* ordered Ta₀.₅Nb₀.₅Ru in No. 123, biaxially strained by +1.6% in the (001) plane, cell otherwise fixed: DFT-PBE density of states within about 0.2 eV of the Fermi energy 0.908 states/eV per atom, Fermi velocity averaged over the Fermi surface 3.696 10⁵ m/s
* Cu2Ga2HfSnO8 in Imm2: DFT (r2SCAN) formation energy -1.82 eV/atom
* NbTi₃Si₂Ge₂ in No. 47, external pressure of 7.5 GPa: DFT-PBEsol V/N 14.4 Å3/atom
* Na₄RuIrO₆ in No. 5, external pressure of 2 GPa: DFT-PBEsol unit-cell parameter a 5.397 Å, b-axis length 9.342 Å, unit cell dimension c 5.542 Å, density 6.060 g cm⁻³, avg. NN distance rNN 2.095 Å, smallest first-neighbour distance of iridium 2.038 Å
* fluorite-type LaH2 in Fm-3m: DFT-PBE lowest q = 0 optical phonon frequency ν_opt (minus sign if imaginary) 785.6 cm-1
* RuCo₃Si₈ in No. 12, external pressure of 6 GPa: DFT-PBE density of states within about 0.4 eV of the Fermi energy 0.387 states/eV per atom
* CuZr in No. 8, +0.5% (001) biaxial strain: DFT (r2SCAN) longest Zr bond length in the first coordination shell 3.360 Å, εzz (z normal to the (001) plane) -0.590 %
* InTe (indium monotelluride), two-dimensional structure, in-plane uniaxial ε = +1%, ⊥ shortest lattice translation: HSE06@PBE theoretical energy band gap 1.85 eV